Simulation summary

formula	space group	system	theory	remark	result
(01-12) rhombohedral Sc<sub>2</sub>(CN<sub>2</sub>)<sub>3</sub> surface	R-3c, No. 167	-	r²SCAN+rVV10	-	surface energy 0.66 J/m²
Sr2NiUO6	P21/c	-	r²SCAN+U	the magnetic order is undecided	largest atomic moment 1.69 μB; magnetisation 0.00 T; lead of parallel spins over the best other order 0.0 meV per magnetic atom
CrB-type VB	-	-	DFT (r2SCAN)	-	mean surface energy of the equilibrium shape 3.767 J/m²; share of the equilibrium shape on its main form of face 53 %; flatness of the equilibrium shape 1.03; elongation of the equilibrium shape 1.05; sphericity of the equilibrium shape 0.93; formation energy of a 5 nm particle -0.647 eV per atom
orthorhombic Nb<sub>14</sub>S<sub>5</sub>	Pnma, No. 62	-	DFT (r2SCAN)	-	energy of formation -0.65 eV per atom
tetragonal Ti<sub>3</sub>Rh<sub>2</sub>Cd<sub>3</sub>	P4/mmm, No. 123	-	DFT (r2SCAN)	-	energy of formation -0.42 eV per atom
tetragonal Rb<sub>4</sub>OBr<sub>2</sub>	I4/mmm, No. 139	-	r²SCAN+rVV10	-	calculated band gap 0.80 eV
triclinic La<sub>8</sub>Sc<sub>7</sub>RhO<sub>24</sub>	P-1, No. 2	-	hybrid DFT (HSE06)	-	net moment 0.00 μB per atom
(210) orthorhombic MnFeGa surface	Pnma, No. 62	slab: large	DFT (r2SCAN)	-	adsorption energy of S by r2SCAN -2.23 eV
Sc4TlS2	Cmcm	-	DFT (r2SCAN)	-	energy of formation -1.39 eV per atom
ReB2-type WB2	P63/mmc	no spin	DFT (r2SCAN)	-	calculated band gap 0.00 eV
Ca7Ir16NbO48	C2/m	-	DFT (r2SCAN)	-	energy of formation -1.40 eV per atom
orthorhombic Ta<sub>4</sub>MoS<sub>10</sub>	Cmcm, No. 63	-	r²SCAN+rVV10	-	density 6.59 g/cm³; energy above competing phases -2 meV/atom; cohesive energy 5.84 eV/atom; states at Fermi level 0.22 per eV per atom
monoclinic Hg<sub>2</sub>CdI<sub>6</sub>	C2/c, No. 15	-	r²SCAN+rVV10	-	energy of formation -0.43 eV per atom
hexagonal Ti<sub>5</sub>Sb<sub>3</sub>	P6<sub>3</sub>/mcm, No. 193	-	r²SCAN+rVV10	-	calculated band gap 0.00 eV
hexagonal Cr<sub>47</sub>FeC<sub>48</sub>	P-62m, No. 189	-	DFT (r2SCAN)	-	density 6.51 g/cm³; energy above competing phases 97 meV/atom; cohesive energy 5.47 eV/atom; states at Fermi level 0.29 per eV per atom
InGa3O6	Cm	-	hybrid DFT (HSE06)	-	volume 11.4 Å³ per atom